First-principles data

| Compound | Symmetry | Theory | Transverse speed of sound in a polycrystal [km/s] | Elastic Debye temperature [K] |
|---|---|---|---|---|
| MgZn5O6 | P31m | MACE-MPA-0 (machine-learned potential) | 2.848 | 412.7 |
| Cd3HgSTeSe2 | Cm | DFT (PBEsol) | 1.533 | 167.8 |
| Ti2CN | P4/mmm | DFT (PBEsol) | 6.312 | 977.6 |
| Ca10ZnCdO12 | C2/m | MACE-MPA-0 (machine-learned potential) | 3.936 | 544.1 |